Calculated properties

- Cu2TaTi in Pmmm, same cell size and shape as TiTaAl2: DFT-r2SCAN density of states within about 0.2 eV of the Fermi level 1.076 states/eV per atom, mean Fermi velocity 3.763 10⁵ m/s, Drude plasma energy (mean over directions) 5.645 eV, resistivity times mean free path, ρλ (mean over directions) 7.134 10⁻¹⁶ Ω m²
- α-Pt2Si: DFT-r2SCAN lowest optical phonon at the zone centre (negative if imaginary) 137.2 cm⁻¹
- Cs4HF3 in Pm-3m: DFT-PBEsol hole mass (harmonic mean over directions) 0.523 m_e, shear modulus (Hill average) 10.27 GPa, Young's modulus (Hill average) 26.53 GPa, highest zone-centre vibration of the computed cell 527.7 cm⁻¹, energy of mixing from CsF and CsH in the Fm-3m structure 3.578 meV/atom, Poisson's ratio (Hill average) 0.292
- hcp Ag in P63/mmc: DFT (LDA) density of states within about 0.2 eV of the Fermi level 0.276 states/eV per atom, mean Fermi velocity 12.88 10⁵ m/s
- hexagonal close-packed Ti, -1.6% isotropic strain within the (0001) plane: WC lowest optical phonon at the zone centre (negative if imaginary) 113.1 cm⁻¹
- ZnTe, uniaxial strain ∥ [111]: +3%: DFT-PBEsol lattice constant a 6.104 Å, density 5.641 g/cm³, mean distance to the nearest neighbour 2.636 Å, shortest distance from Te to its first shell of neighbours 2.636 Å, longest distance from Te to its first shell of neighbours 2.666 Å, mean transverse strain -0.543 %; vs measured: unstrained ZnTe (zincblende, F-43m): a = 6.104 Å (298 K), density = 5.636 g/cm³
- hexagonal Li3P in P63/mmc: PBE+D3 calculated band gap 0.64 eV
- GaBP2 in R3m, +3% biaxial (0001) strain at constant perpendicular cell length: DFT (LDA) calculated band gap 0.61 eV